First-principles data

When tetragonal CdK₂SiSe₄ (I-42m, no. 121) is calculated with MS0, the cell volume per atom is 33 Å^3/atom.
When NaLa2O3H (Immm) is calculated with WC, the E_f is -2.4 eV/atom.